DFT results

FeCrTa2 (Fm-3m, #225), Cu substitutional on Fe, 1 in 8; LDA; electronic DOS in a window of about ±0.4 eV centered on the Fermi energy: 0.695 states/eV per atom
WSTe (P63mc, #186), 2D sheet, 2 layers; GGA-PBEsol (remark: doubtful); electron affinity: 3.13 eV
CoNi3Cu4 (P4mm), neutral Co vacancy, 32-atom cell; PBEsol+DMFT; maximum PM-phase persistent d-shell moment: 1.325 Bohr magnetons; largest instantaneous d-shell moment m_inst: 1.739 Bohr magnetons
Zn5CuAg4 (P4/mmm, #123); GGA-PBEsol (remark: without LO-TO splitting); maximum zone-center phonon frequency (no LO-TO splitting): 188 cm^-1